Calculated properties

delafossite FeCuO2 in R-3m, gap: HSE06, wavelength: 589, thickness: 50 by r2SCAN+U with independent particles and HSE06's gap -> optical absorption coefficient α at 589 nm 9.75 per μm, theoretical maximum solar cell efficiency for a film 50 nm thick 13.3 %, ion-clamped dielectric constant within the independent-particle approximation (IPA) 6.25
Ho3N2Se in P63/mmc by r²SCAN -> density 9.84 g/cm3, E_hull (compound itself excluded from the hull) 18 meV atom⁻¹, N(EF) 0.18 per eV per atom